Formula & Symmetry & System & Method & Remark & Result \\
\hline
La2FeAlO6 & I4/m & -1.5% biaxial strain in the (001) plane & HISS & not the ground state & min. optical phonon freq. at Γ (imag. as negative) -25.82 cm⁻¹ \\
MgLa3Y2 & P4/mmm & - & GGA-PBEsol & - & min. optical phonon freq. at Γ (imag. as negative) 50.54 cm⁻¹; phonon-limited basal-plane resistivity at 300 K 67.28 micro-ohm cm; phonon-induced electrical resistivity in the c direction at 300 K 127.3 micro-ohm cm; λep 0.742; 300 K electron mean free path 1.942 nm \\
rhombohedral BiInPd3Sn & R3, No. 146 & - & GGA-PBEsol & - & min. optical phonon freq. at Γ (imag. as negative) 47.88 cm⁻¹ \\
tetragonal CrNb4 & I4/m, No. 87 & - & GGA-PBEsol & - & min. optical phonon freq. at Γ (imag. as negative) 155.3 cm⁻¹ \\